formula & space group & functional & magnetic moment [μB per atom] \\
\hline
LaBi$_{4}$Fe$_{5}$O$_{15}$ & P1 & r2SCAN+U & 0.0 \\
BiSb$_{3}$O$_{9}$ & P2$_{1}$/m & r2SCAN+rVV10 & 0.0 \\
VFeCo$_{4}$Ga$_{2}$ & I4$_{1}$/amd & r2SCAN & 0.9 \\
Ba$_{4}$Nb$_{3}$O$_{10}$ & I4/mmm & r2SCAN & 0.0 \\
Sn3Se4 & R-3m & r2SCAN & 0.0 \\
Sr$_{2}$BeO$_{3}$ & Cmce & r2SCAN & 0.0 \\
Ba$_{2}$CuO$_{2}$Cl & R$\bar{3}$m & HSE06 & 0.0 \\
Ba2SrY2Cu2PtO10 & C2/m & r2SCAN+U & 0.0 \\
BiNiSe & F-43m & r2SCAN+rVV10 & 0.0 \\
ThCu$_{2}$As$_{2}$ & Pnma & r2SCAN & 0.0 \\
LaPtAl4 & Pmma & r2SCAN & 0.0 \\
Na3Ag3Ga8 & Immm & r2SCAN & 0.0 \\